First-principles data

Crystal & Space group & System & Method & Remark & Result \\
\hline
Si(OEt)4 adsorbed on 4H-SiC(0001), with one H on each top Si atom & - & coverage 0.64 per nm², intact & rev-vdW-DF2//r2SCAN+rVV10 & not checked against measurements & E$_{ads}$ (negative for stable adsorption) -0.54 eV \\
amorphous InGaZnO$_{4}$ cooled from the melt at 3 K/ps & - & Ga atom (neighbours O at 1.92, 1.97, 2.00, 2.02 and 2.06 Å; H at 1.72 Å; nearest metal Ga at 2.96 Å; 1.72 Å from the defect) at interstitial H (charge -1; as H on metal; nearest metals Ga at 1.7 Å, Zn at 1.8 Å, Ga at 2.5 Å, In at 2.9 Å and In at 3.2 Å) & LAK ΔSCF on r2SCAN geometries & not checked against measurements; a learned potential made the glass; usually not the lowest form at this charge; without the cell's charged background, about 0.2 eV higher per unit of positive charge & XPS chemical shift ΔE$_{b}$ of the Ga 2p level relative to its mean in the defect-free film -0.42 eV \\
Al(111) + 1.2 H/nm² (adsorbed on the bare surface) & - & reaction 1/2 H2(g) → H(surface), surface unit cell of 0.83 nm² & rev-vdW-DF2//r2SCAN+rVV10 & r2SCAN+rVV10 missed its lab check & mean energy of reaction for building up this coverage from zero 0.24 eV \\
amorphous In-Zn oxide (In:Zn = 1:5) & - & H on metal at an O vacancy holding one H (charge +1) & LAK on r2SCAN geometries & such values missed their lab check, which had only other elements; a learned potential made the glass; some sites include a lasting rearrangement of the glass & ²H nuclear quadrupole coupling constant C_Q (mean absolute value, 6 sites) 0.053 MHz; ²H C_Q magnitude (min. of 6 sites) 0.044 MHz; max abs(C_Q) for ²H over 6 sites 0.061 MHz; SD (1σ) of abs(C_Q) for ²H over 6 sites 0.007 MHz \\
Mo(CO)₂ bound to the silicon-terminated (101̄1) face of hexagonal-phase MoSi₂ & - & - & rev-vdW-DF2 & the surface itself rearranges & net Bader charge of the adsorbate -0.08 e; work function change upon adsorption at one adsorbate per 1.07 nm² 0.21 eV; ω$_{max}$ of the adsorbate (harmonic) 1942 cm⁻¹ \\
Ge-O• centre near the interface of GeO$_{2}$ on Ge(001), model 2 & - & depth 4.3 Å from interface 2 into amorphous GeO$_{2}$, E$_{F}$ at VBM(Ge), relative to gas-phase H$_{2}$ molecules & DFT-r2SCAN & one site in one model; not checked against measurements & E$_{f}$ from the H-passivated site, q = -1 1.68 eV \\
amorphous SiO2 with 4.1 OH per nm² & - & reaction O-H* + Hf(MeCp)2Me2 → O-Hf(MeCp)2Me* + CH4 (Hf(MeCp)2Me2 = dimethylbis(methylcyclopentadienyl)hafnium) at a full inhibitor layer of acetic acid (bound by AcOH + OH* → C2H3O2* + H2O; 3.4 per nm²), less one molecule per cell,, 1.45 nm² cell & r2SCAN+rVV10 & not checked against measurements; an unconfirmed saddle; one patch of a glass that a learned potential made; the slab has a lower form & apparent barrier (transition state vs. separated reactants) -0.11 eV; activation barrier from the adsorbed state 0.69 eV; shift of the transition-state energy by the inhibitor, inhibited less uninhibited surface, each at its best site 0.41 eV \\
amorphous-phase HfO$_{2}$ & - & reaction Hf-O + CH3OH → Hf-OCH3 + H-O of one molecule with one Hf-O bond, at a typical 2.2 Å bond making Hf–O–Hf angles of 103° and 144°, target Hf bonded to 8 O, leaving O to 3 Hf & PBE0-D3(BJ) on r2SCAN+rVV10 geometries & the same calculation in r2SCAN+rVV10 missed its lab check on reaction energies; a learned potential made the glass; other bonds change too; the search is unsure in glasses with a metal; the attacked bond doesn't fully break & energy of reaction from the separated gas molecule and glass, negative when energetically favored 3.07 eV \\
Co + Nb system (two neutral atoms in free space) & - & lowest electronic state identified & scalar-relativistic r2SCAN & - & E(HOMO) at a distance of 0.6 Å -3.19 eV; E(HOMO) at a distance of 0.7 Å -3.90 eV; E(HOMO) at a distance of 0.8 Å -3.93 eV; E(HOMO) at a distance of 0.9 Å -4.07 eV; E(HOMO) at a distance of 1 Å -4.16 eV; E(HOMO) at a distance of 1.1 Å -3.38 eV \\
the reaction CH3OH* + O* → CH3O* + OH* on Ru(0001) & - & - & RPBE//rev-vdW-DF2 & not checked against measurements & reaction energy at infinite separation of the adsorbed species 0.21 eV \\
NiI adsorbate on NiSi$_{2}$(111), Si-terminated & - & - & rev-vdW-DF2 & - & net Bader charge of the adsorbate -0.52 e; work function change upon adsorption at one adsorbate per 1.15 nm² 0.12 eV; ω$_{max}$ of the adsorbate (harmonic) 228 cm⁻¹ \\
β-Si$_{3}$N$_{4}$ & P6$_{3}$/m, hexagonal & H$_\text{i}$–C$_\text{Si}$, charge 0, spin 1/2, about Cs symmetry, nucleus: N with 1 C at 1.47 Å and 2 Si at 1.77 to 1.80 Å, 1.47 Å from the atom with the most spin, mean of 2 alike & DFT-HSE06 & this charge is never the stable one; the sign means little, as η is near 1 & ¹⁴N nuclear quadrupole coupling constant -3.60 MHz; η 0.97 \\
formation of [Al(C$_{2}$H$_{3}$O$_{2}$)$_{2}$(H$_{2}$O)$_{4}$]⁺ from [Al(C$_{2}$H$_{3}$O$_{2}$)(H$_{2}$O)$_{5}$]²⁺ and C$_{2}$H$_{3}$O$_{2}$⁻ with release of H$_{2}$O in aqueous solution & - & ligand, in any protonation state: acetate & ωB97M-V/SMD//B3LYP-D4 with 12 explicit outer waters plus a DLPNO-CCSD(T) correction found without them & the same calculation in ωB97M-V/SMD missed its lab check; the method's mean absolute error on like measurements is 2.3 log units & log stability constant (log₁₀ K) at 25 °C 1.6 \\
reactant complex of the gas-phase protolysis MoOCl4 + (CH3)2NNH2 → MoO(CH3N(CH3)NH)Cl3 + HCl & - & total electron spin 0 & ωB97X-D3(BJ) & - & d(H–Cl) for the bond formed by the reaction 2.45 Å; Mayer bond order of the new H–Cl bond made by the reaction 0.04 \\
reconstructed hydroxylated hexagonal La$_{2}$O$_{3}$(0001) (OH-terminated) with 2.5 OH/nm² replaced by Cl & - & reaction OH(surface) + HCl(g) → Cl(surface) + H2O(g), surface unit cell of 1.20 nm² & r2SCAN+rVV10 & not checked against measurements & mean energy of reaction for building up this coverage from zero -1.11 eV; incremental reaction energy, averaged from 0.8 per nm² up to this coverage -0.94 eV \\
gaseous CF3CH2CF3⁺ & - & doublet, cation of: 1,1,1,3,3,3-hexafluoropropane & ωB97X-D3(BJ) & - & maximum Hirshfeld spin population on a single F atom 0.09; lowest Hirshfeld spin population on one C atom that bears no H 0.03; highest Hirshfeld spin population on one C atom that bears no H 0.20; Hirshfeld spin population on the CH$_{2}$ group 0.45 \\
bixbyite In2O3 & Ia-3 & N on O's site, charge -1 & DFT-r2SCAN & - & average net Bader charge of 2 oxygen atoms at a distance of 3.6 Å from the defect centre -1.29 e \\
diamond cubic Si & Fd-3m & interstitial Nb, charge +1, spin 1, about C3v symmetry, nucleus: Si with 4 Si at 2.35 to 2.36 Å, 5.95 Å from the atom with the most spin, mean of 6 alike & DFT-HSE06 & sensitive to the k-mesh & Voronoi spin population of the atom 0.007 electrons; integrated s spin density inside the atomic PAW sphere 0.001 electrons; integrated p spin density inside the atomic PAW sphere 0.003 electrons \\
amorphous 4:2:3 indium-gallium-zinc oxide & - & O atom (bonded to 3 In and 1 Ga; to 2 In and 1 Ga without the defect; 2.43 Å from the defect) at interstitial H (charge -1; as H on metal; nearest metals In at 1.9 Å, Ga at 2.0 Å, Ga at 2.1 Å, Ga at 2.8 Å and Zn at 3.4 Å) & DFT-r2SCAN & such values missed their lab check; a learned potential made the glass; usually not the lowest form at this charge & ¹⁷O NMR quadrupolar coupling parameter C_Q -4.61 MHz; quadrupole asymmetry parameter η 0.57 \\
gas-phase reaction BiMe2(NEt2) → BiMe2 + NEt2 & - & - & CCSD(T)//PBE0-D3(BJ) & not checked against measurements & bond dissociation enthalpy at 298 K 183.4 kJ mol⁻¹ \\
tetragonal (P42/nmc) HfO2 with Ce on 12.5% of the cation sites & - & clamped to the polar phase's (111) plane at -2% biaxial strain, in its own lowest orientation, one quasi-random Hf28Ce4O64 cell & DFT (LDA) & the same calculation in r2SCAN+rVV10 missed its lab check; the tetragonal cell is distorted, and is tetragonal only on average & ⟨ε^S⟩, static relative permittivity 35.5; static ε$_{zz}$ at fixed strain, z along the film normal and the fourfold axis at about 55° to z 36.1; smallest principal value of ε$_{r}$^S (static) 20.5; intermediate principal component of the static permittivity tensor (clamped) 41.3; largest eigenvalue of the static dielectric tensor at fixed strain 44.7 \\
bilayer HfSe$_{2}$ in the antiparallel AbC CbA configuration & - & biaxially strained by +4%, stacking written from the bottom layer up, anion sites capitalized & DFT (LDA) & not checked against measurements & ΔE vs. AbC AcB stacking 55.83 meV per unit cell; interlayer distance between facing atomic planes 3.534 Å \\
GaEt3 adsorbed on bare β-Ga2O3(010) & - & molecular adsorbate, areal density 0.73 nm⁻² & r2SCAN+rVV10 & the surface is metastable, as it has a lower form; at best metastable, as a reacted form is lower in r2SCAN+rVV10 & energy cost of deforming the surface to its adsorbed geometry 0.44 eV; adsorbate deformation energy 0.84 eV; adsorbate-slab interaction energy, excluding deformation energies -3.53 eV; non-local van der Waals contribution to the adsorption energy -0.65 eV \\
charge-compensated Ag-doped tetragonal ZrO$_{2}$ (P42/nmc) with Ag on 6.25% of cation sites and vacancies on 4.69% of O sites & - & stress-free, Zr$_{30}$Ag$_{2}$O$_{61}$ SQS supercell, one configuration & DFT-PBEsol & not checked against measurements & shortest pseudocubic lattice parameter 5.086 Å; b$_{pc}$ (a$_{pc}$ ≤ b$_{pc}$ ≤ c$_{pc}$) 5.094 Å; longest pseudocubic lattice parameter 5.147 Å \\